Within DFT-r2SCAN, Gd15BiO24 in R3 is found to have a formation energy of -3.5 eV per atom. NbMo3B4 in Cm was studied in DFT-r2SCAN, where its formation energy equals -0.6 eV per atom. RbV3O8 in P21/m was studied in r2SCAN+rVV10, where its formation energy equals -2.6 eV per atom. Within DFT-r2SCAN, Nb2TlC in R-3m is found to have a formation energy of -0.4 eV per atom. rock-salt YBi was studied in DFT-r2SCAN, where its formation energy equals -1.1 eV per atom. When it is measured, the formation enthalpy is -44 kcal/mol (NaCl type). Sn in Pm-3m was studied in r2SCAN+rVV10, where its formation energy equals 0.1 eV per atom. As measured, Sn (gray, Fd-3m) has a formation enthalpy of -0.5 kcal/mol, or -0.0217 eV/atom (298 K). Within r2SCAN+U+rVV10, TlFe(CO3)(SeO3) in P31c is found to have a formation energy of -1.3 eV per atom. Bi5Te6 in Cm was studied in r2SCAN+rVV10, where its formation energy equals -0.2 eV per atom.